| Formula | Space group | Method | Width of the hyperbolic frequency range [eV] | Absorptive part ε2 of the interband dielectric function averaged from 800 to 2500 nm |
|---|---|---|---|---|
| La2AgAl3 | #69 | r2SCAN meta-GGA | 0.00 | 28 |
| Sr2PdAg3In4 | #115 | r2SCAN meta-GGA | 0.00 | 38 |
| CaAu3Ge2 | #12 | r2SCAN meta-GGA | 0.00 | 37 |
| Th2Au | I4/mcm | r2SCAN meta-GGA | 0.00 | 71 |
| Ca3Mg2Al7 | #166 | r2SCAN meta-GGA | 0.00 | 47 |
| YScPd2Ga2 | #164 | r2SCAN meta-GGA | 0.00 | 28 |
| La2PdCu3Sn4 | #115 | r2SCAN meta-GGA | 0.00 | 29 |
| RhPdZn4 | #12 | r2SCAN meta-GGA | 0.00 | 21 |
| Sc2Zn3In3 | #47 | r2SCAN meta-GGA | 0.00 | 25 |
| NiAs-type IrSn | #194 | r2SCAN meta-GGA | 0.00 | 17 |
| SrIn2Ga2 | #139 | r2SCAN meta-GGA | 0.30 | 28 |
| Mg3RhSn2 | #71 | r2SCAN meta-GGA | 0.00 | 26 |